Simulation summary

| compound | system | method | remark | result |
|---|---|---|---|---|
| wurtzite-structure AlN containing 12.5 at.% lithium and 12.5 at.% tantalum relative to total cations | 0 GPa, Al36Li6Ta6N48 quasirandom supercell, single configuration | HSE06 | - | open-circuit longitudinal sound velocity along the c axis 7.01 km s⁻¹ |
| Mo(110) slab with a C6H6 adsorbate layer | A = 1.12 nm² | r2SCAN+rVV10//rev-vdW-DF2 | not checked against measurements; a forced packing, past saturation | average E_ads at 3.6 adsorbates/nm², negative for exothermic adsorption -1.66 eV |
| 4-atom Cu cluster on hydroxylated monoclinic HfO2(-111), with 2.3 terminal OH and 2.3 bridging OH per nm² | without surface reaction | GGA-PBEsol | the same calculation in r2SCAN+rVV10 missed its lab check | energy of the heaped or upright form less the flat-lying form 0.80 eV |
| an O vacancy with added Cl near the interface of amorphous HfO2 on amorphous InGa3Zn2O8 | 0.7 Å into the amorphous InGa3Zn2O8 from interface 1 | r²SCAN | one site in one model; includes a wider rearrangement of the stack; not checked against measurements | binding energy of Cl relative to a free Cl atom (positive if bound), charge state +1 before and after binding 3.63 eV |